First-principles data

DD-PBE0 on HSE06 geometries run on monoclinic hafnium(IV) oxide, indium on the hafnium site complexed with lithium in an interstitial position (In_Hf–Li_i), charge -1, spin 1/2, about C1 symmetry (remark: this charge is never the stable one) finished: total spin population on the Hf atoms = 0.63 electrons, total spin population on the In atoms = 0.00 electrons, total spin population on the Li atoms = 0.01 electrons, total spin population on the O atoms = 0.35 electrons